DFT results

## In2PSb (R3m, no. 160), S-on-Sb substitution, site fraction 1/7
PET-MAD-S 1.6 (machine-learned potential) results
substitution energy: -0.9 eV